First-principles data

Mg₂Al₂Se₅ (P3̄m1); r2SCAN+rVV10; net magnetization: 0.00 μ_B/atom
Zr₄Al₂S (C2/m); r2SCAN meta-GGA; net magnetization: 0.00 μ_B/atom
PrRh₆P₄ (P6̄); r2SCAN meta-GGA (remark: 4f moments left out); net magnetization: 0.00 μ_B/atom
Na₆InSn₂ (R3̄m); r2SCAN meta-GGA; net magnetization: 0.00 μ_B/atom
Sc₃Cu₄Ga₄ (Immm); r2SCAN meta-GGA; net magnetization: 0.00 μ_B/atom
Cu₂FeGeS₄ (I4̄2m); r2SCAN meta-GGA; net magnetization: 0.00 μ_B/atom
Ca₅B₃N₆ (Im3̄m); r2SCAN meta-GGA; net magnetization: 0.00 μ_B/atom
InGe₂SbTe₅ (P3m1); r2SCAN+rVV10; net magnetization: 0.00 μ_B/atom
Sr₃SiO₅ (P4/ncc); r2SCAN meta-GGA; net magnetization: 0.00 μ_B/atom
VAlB₄ (Immm); r2SCAN meta-GGA; net magnetization: 0.00 μ_B/atom
Mg4Ag3 (I4/mmm); r2SCAN meta-GGA; net magnetization: 0.00 μ_B/atom
CoNiSi₄ (R3̄m); DFT (PBEsol); net magnetization: 0.00 μ_B/atom